Task: estimate the DFT (r2SCAN) result for H transport along the Σ7 symmetric tilt grain boundary of fcc Ir (boundary plane (321), tilt axis [$\bar{1}$11]) (remark: this method missed its lab check).
Answer: Q = E$_{f}$ + E$_{m}$ along [$\bar{1}$11] (E$_{f}$ = 0 if no defect must form) 0.21 eV, Q = E$_{f}$ + E$_{m}$ along [1$\bar{4}$5] (E$_{f}$ = 0 if no defect must form) 0.40 eV, activation energy difference relative to bulk diffusion, along the easiest direction -0.09 eV and E$_{a}$,gb(min) − E$_{a}$,bulk + ΔE$_{seg}$ -0.84 eV

Q: What does r2SCAN molecular dynamics give for a recoiling N atom in GaN (P63mc) (wurtzite structure, bonded to 4 Ga, 192-atom cell at 0 K, kicked about 3° off [10-10], 59° from pointing at a bonded neighbour, on a line that passes 0.5 Å from the Ga atom 3.7 Å ahead, one trajectory after a recoil of 20.6 eV)?
A: The PKA kinetic energy at t = 2.67 fs is 19.21 eV, the PKA kinetic energy at t = 4.02 fs is 17.95 eV, the PKA kinetic energy at t = 5.39 fs is 16.64 eV, the PKA kinetic energy at t = 8.28 fs is 14.18 eV, the PKA kinetic energy at t = 11.4 fs is 11.17 eV and the PKA kinetic energy at t = 17.7 fs is 6.63 eV.

Task: estimate the detailed balance with unit sticking on optB88-vdW//rev-vdW-DF2 result for AlCpI2 adsorbed on Al/Cu-terminated θ-CuAl2(101) (remark: the same calculation in rev-vdW-DF2 missed its lab check on binding energies).
Answer: common logarithm of the desorption rate coefficient k$_{des}$ in s⁻¹ at 200 °C -3.7, common logarithm of the desorption rate coefficient k$_{des}$ in s⁻¹ at 300 °C -0.1 and common logarithm of the desorption rate coefficient k$_{des}$ in s⁻¹ at 400 °C 2.4

Q: What does DFT (r2SCAN) give for cleavage through a sheet of Ag on Cu sites in the (111) plane of Cu (Fm-3m) (2.01 Ag per nm² or 1 per 9 primitive cells of the plane, neutral cell, cut between atomic planes 2.06 Å apart) (remark: not checked against measurements)?
A: The change in work of separation per Ag solute atom vs. the undoped crystal, without surface relaxation is -0.44 eV, the critical cleavage stress σ$_{c}$ for rigid separation is 21.1 GPa and the change in peak cohesive stress (σ$_{max}$ − σ$_{max}$,pure)/σ$_{max}$,pure is -4.7 %.

Task: estimate the LDA on r2SCAN+rVV10 geometries result for a ferroelectric Pca2_1 Hf$_{0.5}$Zr$_{0.5}$O$_{2}$(001) film sandwiched between Mo(110) electrodes under short-circuit conditions (8 cation planes thick, ordered alloy, bcc Mo strained to fit the film, abrupt single-domain model, polarization counted from cubic fluorite, with W in place of all the outermost cations and 1 O added for each outermost cation at its top interface, polarized toward the top interface) (remark: not checked against measurements).
Answer: out-of-plane internal field E$_{int}$ in the film (positive if parallel to the polarization) 0.0 MV/cm

Q: What does HSE06-D3(BJ)//r2SCAN+rVV10 give for the reaction Co(CH3COO)* + CH3COOH(g) → Co(CH3COO)2* + H* (on O) at a top Co atom (originally bonded to 5 O) on bare CoO(100) surface (1.42 nm² surface cell) (remark: not checked against measurements)?
A: The energy change on ligand uptake is -0.99 eV.

Task: estimate the ωB97X-D3(BJ) result for gaseous VCpF (name: (cyclopentadienyl)fluorovanadium).
Answer: ZPE 2.357 eV

Q: What does LDA on r2SCAN+rVV10 geometries give for the short-circuited Ir/o-Hf$_{0.5}$Zr$_{0.5}$O$_{2}$/Ir heterostructure (polar Pca2_1 phase, all layers (111)-oriented) (6 cation planes thick, ordered alloy, fcc Ir strained to fit the film, abrupt single-domain model, polarization counted from cubic fluorite, with 1/2 F added for each outermost cation at its top interface, polarized toward the top interface) (remark: not checked against measurements)?
A: The Φ$_{n}$(top interface) − Φ$_{n}$(stoichiometric top interface) is 0.17 eV.

Q: What does LAK on r2SCAN geometries give for an O atom (bonded to 2 In and 2 Zn; 2.71 Å from the defect) at an O vacancy with one H 3.6 Å away (charge -1; as H on metal; the missing O was bonded to 1 In and 3 Zn; the metals nearest to the vacant site are In at 2.0 Å, Zn at 2.1 Å, In at 2.4 Å, In at 2.6 Å and Zn at 3.1 Å) in a-InZnO (In:Zn = 1:1) (remark: such values missed their lab check; a learned potential made the glass; it may ionize in a larger cell; metals trap two of the electrons, and in HSE06 such forms are almost never as stable as charge +1)?
A: The electric quadrupole coupling constant C_Q of the O-17 nucleus is 3.57 MHz.

Task: estimate the r2SCAN+rVV10 result for the reaction O-H* + MoO2Cl2 → O-MoO2Cl* + HCl (first ligand exchange) on hydroxylated monoclinic ZrO2(-111), with 2.3 terminal OH, 2.3 bridging OH and 2.3 H2O per nm² (1.33 nm² cell) (remark: not checked against measurements; includes a rearrangement of the surface; other bonds change too).
Answer: energy change on reactant adsorption (adsorbed minus separated) -2.31 eV

Q: What does one-shot HSE06 on r2SCAN+rVV10 orbitals and geometries give for an unsupported 8-cation-layer (101) slab cleaved from ferroelectric o-HfO$_{2}$ (Pca21) (top and bottom surfaces each with 3 adsorbed HCl per 36 Å² cell, polar direction c) (remark: not checked against measurements)?
A: The E$_{rel}$ of the parent crystal (reference: bulk monoclinic P21/c) is 71.9 meV per cation.

Task: estimate the r2SCAN on HSE06 geometries result for the Ga$_\text{In}$–Ga$_\text{In}$ center in bixbyite In$_{2}$O$_{3}$ (charge +1, spin 1/2, on the In site with 6 O at a mean 2.18 Å and the In site with 6 O at a mean 2.19 Å, about C1 symmetry, nucleus: Ga with 5 O at 1.90 to 2.06 Å, part of the defect, 2.75 Å from the atom with the most spin).
Answer: Voronoi spin population of the atom -0.006 electrons

Q: What does HISS give for a Ga dangling bond (backed by three N) with added S near the interface of Si3N4 on the polar faces of GaN (0.6 Å into the GaN from interface 1, the Ga face, (0001), of GaN against Si3N4) (remark: one site in one model; the site was built around H, so may be tight; a lower structure may be missing; the passivant also bonds to other atoms; its rebonding leaves an atom further out short of a bond; not checked against measurements)?
A: The passivation reaction energy (negative if exothermic) exchanging atoms with orthorhombic S8 (Fermi level at mid-gap of GaN) is 0.60 eV and the passivation reaction energy (negative if exothermic) from H2S, releasing H2 (Fermi level at mid-gap of GaN) is 1.10 eV.

Task: estimate the r2SCAN+rVV10 result for the reaction N-H* + N-InMe2* → (N)2InMe* + CH4 (later ligand exchange; following N-H* + InMe3 → N-InMe2* + CH4; the grafted In is bonded to one N and two NH2 of the surface) on (0001) surface of β-Si$_{3}$N$_{4}$ covered with NH$_{2}$ (6.0 nm⁻²) and NH (6.0 nm⁻²) (1.50 nm² supercell).
Answer: saddle-point distance R(H···C) of the bond formed in the reaction 1.43 Å, TS bond length of the scissile N-H bond 1.32 Å, TS bond length of the scissile In-C bond 2.54 Å and saddle-point imaginary-mode frequency (lower bound) 1406 cm⁻¹

Task: estimate the DFT (PBEsol) result for tetragonal (P42/nmc) Hf0.5Zr0.5O2 with Pr on 6.25% of the cation sites and compensating vacancies on 1.56% of the O sites (stress-free, one quasi-random Hf15Zr15Pr2O63 cell) (remark: not checked against measurements; the tetragonal cell is distorted, and is tetragonal only on average).
Answer: smallest of the three pseudocubic lattice parameters 5.093 Å, intermediate pseudocubic lattice constant 5.102 Å and pseudocubic long-axis length 5.189 Å

Q: What does DD-r2SCAN give for Sn on In's site in zinc-blende InP (F-43m) (in its lowest form at each charge)?
A: The isotropic elastic dipole in charge state +1 with the Fermi level at the VBM (positive for lattice expansion) is 0.7 eV.

Task: estimate the r2SCAN+rVV10//rev-vdW-DF2 result for *RhF$_{6}$ → *RhF$_{5}$ + *F on Rh(111) predosed with hydrogen to 9.9 atoms nm⁻² (surface cell area 1.01 nm²) (remark: the same calculation in rev-vdW-DF2 missed its lab check on clean surfaces' barriers; the energy of spin polarization is rev-vdW-DF2's; the slab's lower magnetic state isn't used; it binds differently on the clean surface).
Answer: ΔE$_{TS}$ relative to the clean surface (gas-phase reference for both) 0.76 eV

Task: estimate the HSE06 on r2SCAN+rVV10 geometries result for P42/nmc-phase HfO$_{2}$ whose cation sites are 6.25% Y and whose O sites are 1.56% vacant, the vacancies compensating the dopant (epitaxially strained to the (111) plane of the polar phase at +1% biaxial strain, in its own lowest-energy orientation, single Hf$_{30}$Y$_{2}$O$_{63}$ SQS) (remark: not checked against measurements; the tetragonal cell is distorted, and is tetragonal only on average).
Answer: highest occupied state relative to that of the polar Pca2_1 film (anion alignment) -0.03 eV and CBM relative to the polar Pca21 film's CBM, anion-aligned 1.05 eV

Q: What does r2SCAN-D4//ωB97X-D3(BJ) give for e⁻ + PCl$_{2}$(hmds) → PCl$_{2}$⁻ + hmds (gas-phase DEA) (hmds: bis(trimethylsilyl)amido) (remark: not checked against measurements)?
A: The E$_{th}$ (thermochemical, 0 K) is 1.92 eV.

Q: What does ωB97M-V/SMD//B3LYP-D4 with no outer waters give for aqueous [MoO(HPO4)(H2O)4] (distorted octahedral, singlet, ligand bound by 1 phosphoryl O, protonated at phosphoryl O; ligand, in any protonation state: phosphate)?
A: The intrinsic atomic orbital partial charge on molybdenum is 1.45 e, the intrinsic atomic orbital (IAO) charge of the HPO$_{4}$ ligand is -1.46 e, the mean net charge per inner-sphere water molecule in the intrinsic atomic orbital basis is 0.15 e, the partial charge of the oxo oxygen in the intrinsic atomic orbital basis is -0.58 e and the most positive IAO partial charge among the hydrogen atoms is 0.444 e.

Q: What does HISS give for the F_O defect in a-In-Ga-Zn-O with a cation ratio of In:Ga:Zn = 2:3:1 (where the removed O had bonds to Ga (1.86 Å), Zn (2.05 Å) and In (2.10 and 2.30 Å)) (remark: a learned potential made the glass; not checked against measurements; one site in one model; one of its charges may have a lower form)?
A: The transition level (+/-) below E$_{c}$ is -1.08 eV.

Q: What does r2SCAN + one-dimensional multiphonon theory with HSE06 coupling give for a vacancy of As next to interstitial H in zinc-blende GaAs (F-43m) (net spin 1 μB at charge -1 and 0 μB at charge -2) (remark: one charge is never the lowest (negative U); the same atoms are lower as another defect; one vibration describes it poorly; such values missed their lab check badly, and real capture can be far faster)?
A: The direct MPE electron capture cross section at 300 K (initial charge -1) is 2.3e-19 cm².

Task: estimate the DFT (r2SCAN) result for heavily phosphorus-doped ZnO (P63mc, 2.78% of the zinc replaced, 1.2×10²¹ dopant atoms/cm³) (periodic array of neutral dopants, undoped r2SCAN lattice, site symmetry m, no SOC) (remark: the same calculation in HSE06 missed its lab check; another form is close in energy, and other methods may prefer it).
Answer: E$_{F}$ relative to the VB edge 2.473 eV, increase in the optical gap ΔE$_{g}$,opt 1.377 eV, conduction-electron optical mass m$_{opt}$ 0.513 m₀ and ω$_{p}$ (unscreened) 1.78 eV

Task: estimate the hybrid DFT (HSE06) result for a C$_\text{Ga}$ center in cubic Ga$_{3}$AlP$_{4}$ (No. 215) (ordered alloy) (remark: a further charge may be stable; this method missed its lab check).
Answer: maximum stable charge state 1 e and lower end of the stable charge-state range -1 e

Q: What does RPBE//rev-vdW-DF2 give for SiHI2 adsorbed on Si-terminated tetragonal MoSi2(112) precovered with 3.6 (Cp) per nm² (surface cell area 1.65 nm²) (remark: the same calculation in rev-vdW-DF2 missed its lab check on clean surfaces; the layer rearranges into a higher form than its reference, and a lower one may exist; the search may have missed a lower arrangement of the layer)?
A: The formation energy taking HI(g), SiH$_{4}$(g) and H$_{2}$(g) as reference states is 0.24 eV.

Task: estimate the transition-state theory with Eckart tunneling on r2SCAN-D4//ωB97X-D3(BJ) result for the ligand redistribution MoH(O)$_{2}$Cl(g) + SiH$_{4}$(g) → MoH$_{2}$(O)$_{2}$(g) + SiH$_{3}$Cl(g) (remark: not checked against measurements).
Answer: log10 rate constant (cm3 molecule-1 s-1, 100 °C, high-P limit) -25.0, log10 rate constant (cm3 molecule-1 s-1, 200 °C, high-P limit) -22.5, log10 rate constant (cm3 molecule-1 s-1, 300 °C, high-P limit) -20.9 and log10 rate constant (cm3 molecule-1 s-1, 400 °C, high-P limit) -19.7

Q: What does transition-state theory with Eckart tunneling on ωB97M-V//ωB97X-D3(BJ) give for the gas-phase abstraction Sc(acac)3 + OH → Sc(CH3C(O)CHC(CH2)O)(acac)2 + H2O (acac: acetylacetonate) (remark: not checked against measurements; overstated, as the saddle lies below the reactants)?
A: The log10 of the ratio of reaction rate to collision rate at 100 °C in the high-pressure limit is -2.8, the log10 of the ratio of reaction rate to collision rate at 200 °C in the high-pressure limit is -3.1, the log10 of the ratio of reaction rate to collision rate at 300 °C in the high-pressure limit is -3.2 and the log10 of the ratio of reaction rate to collision rate at 400 °C in the high-pressure limit is -3.3.

Q: What does DFT (r2SCAN) give for Si on C's site next to interstitial C in 4H-SiC (P63mc) (in its lowest form at each charge) (remark: not checked against measurements)?
A: The relaxation volume ΔV$_{rel}$ of the 0 charge state is 23.8 Å^3, the formation energy sensitivity to equibiaxial tensile strain in the (001) plane for the defect with charge 0, ∂E$_{form}$/∂ε is -841 meV/%, the strain sensitivity of the defect formation energy under [100] uniaxial tensile stress, signed minimum over orientations (q = 0) is -413 meV/% and the highest slope of formation energy vs. tensile strain among defect orientations, uniaxial stress along [100], charge 0 is -191 meV/%.

Q: What does PBEsol ΔSCF on r2SCAN+rVV10 geometries give for a surface O atom (bonded to 2 Ta, and to Al of the adsorbate; 1.7 Å below the adsorbate-free surface's top heavy atom) beside the adsorbed product of the step O-H* + AlMe2(OiPr) → O-AlMe(OiPr)* + CH4 on amorphous Ta$_{2}$O$_{5}$ with 4.7 OH groups/nm² (0.79 nm⁻² coverage) (remark: its lab check passed, but had no case like this; one small patch, and a learned potential made the glass; the surface is metastable, as it has a lower form; the product may have lower forms)?
A: The O 1s core-level binding energy (CLBE, from the surface's pre-adsorption vacuum level, aligned to one measured peak) is 535.45 eV and the O 1s core-level shift with respect to the substrate line is 0.11 eV.

Q: What does PBEsol ΔSCF on r2SCAN geometries give for an O atom (bonded to 1 Si at 1.61 Å and 1 Ti at 1.89 Å with an angle of 116°; 4.2 Å from the defect's centre; 1.9 Å into the amorphous SiO2 from the electrode's outer plane) at La on Si's site (2.9 Å into the amorphous SiO2 from the electrode's outer plane) in a stack of amorphous SiO2 between TiN(001) electrodes with 1.7 more O per nm² (remark: atoms' shifts narrowly missed their lab check; one small model of the interface; atoms move off their sites; the shift's zero is unsure by a few tenths of an eV)?
A: The E$_{B}$(O 1s) − ⟨E$_{B}$⟩(O 1s in defect-free amorphous SiO$_{2}$, 3–5.5 Å from the metal) is -2.45 eV, the O 1s core-level shift in the initial-state approximation, referenced to the average over sites 3–5.5 Å from the metal in defect-free a-SiO$_{2}$ is -1.10 eV and the O 1s final-state shift relative to the mean line of defect-free amorphous SiO$_{2}$ between 3 and 5.5 Å from the metal is -1.35 eV.

Q: What does ωB97M-V//ωB97X-D3(BJ) give for the gas-phase dissociation Mo(CO)5(NMe3)⁻ (in loosely held pieces) → Mo(CO)4(NMe3)⁻ + CO (remark: not checked against measurements)?
A: The dissociation energy at 0 K is 1.09 eV.

Q: What does binary-encounter-Bethe (BEB) theory on Hartree-Fock orbitals with an ωB97M-V threshold give for gaseous Se(NH2)(NEtMe) (name: amido(ethylmethylamido)selenium) (remark: this method missed its lab check)?
A: The total electron-impact ionization cross section at the peak is 16.9 Å².